Computed values

[mBEEF] AcZnPO in P4/nmm: calculated minimum direct band gap = 0.930 eV
[r2SCAN meta-GGA] MgCdZn₄P₄ in C2/m (remark: doubtful: the gap is so narrow that the bands may be inverted): effective mass of electrons = 0.21 m₀
[HSE12s] V5Al in Cmmm, (100) surface, 6.4 Å film: calculated electronic band gap = 0.00 eV
[r2SCAN+rVV10] Ru₄Ir₄Ni in I4/mmm: enthalpy of formation = 0.00 eV atom⁻¹
[r2SCAN meta-GGA] post-perovskite MnGeO₃, neutral manganese vacancy defect (v_{Mn}), supercell of 30 atoms (remark: not the ground state): maximum site-projected spin moment = 4.383 μ_B
[HSE06 hybrid DFT] InGaTe₃ in P1, neutral tellurium vacancy defect (v_{Te}) (next to 2 Ga and 1 In), pure-element reservoirs, 30-atom supercell (remark: doubtful: it includes the strain energy of another functional's geometry): formation enthalpy = 2.48 eV
[DFT (PBEsol)] V₂Pd₉Bi in P4/mmm, neutral bismuth-on-palladium antisite defect (Bi_{Pd}) (site 4 of 4), supercell of 24 atoms: density of states N(E) averaged over approximately E_F ± 0.4 eV = 0.889 states/eV per atom, spin polarization near the Fermi level = 48.57 %, total magnetic moment per cell = 5.698 μ_B, maximum site-projected spin moment = 1.438 μ_B
[r2SCAN meta-GGA] Co₂AuCu₃Sn₆ in P312, (11-20) facet, 10.6-Å-thick slab: density of states N(E) averaged over approximately E_F ± 0.2 eV = 0.629 states/eV per atom